{"formula": "amorphous In-Ga-Zn-O (In:Ga:Zn = 2:1:1)", "case": "13 O atoms (those within 4 Å of the defect) at an O vacancy holding one H (charge +1; as H on metal; the missing O was bonded to 4 In; nearest metals In at 2.0 Å, In at 2.3 Å, In at 2.5 Å, In at 2.7 Å and In at 3.6 Å)", "xc": "r2SCAN", "remark": "not checked against measurements; a learned potential made the glass; without the cell's charged background, about 0.2 eV higher per unit of positive charge", "average defect-induced change in the initial-state O 1s binding energy of the same atoms [eV]": 0.17}
{"formula": "amorphous La₂O₃ film on amorphous HfO₂", "case": "model's 18 O atoms bonded to four Hf in the amorphous HfO2 in a stack", "xc": "PBEsol on HSE06 geometries", "remark": "atoms' shifts narrowly missed their lab check; one small model of the interface; includes this model's interface dipole", "mean O 1s chemical shift (initial state) from the average binding energy in the bulk-like region of the amorphous La₂O₃ [eV]": 1.04, "min ΔEB(O 1s, initial state) relative to the amorphous La₂O₃ interior mean [eV]": 0.82, "max. initial-state O 1s BE shift (vs. mean BE inside the a-La₂O₃) [eV]": 1.41}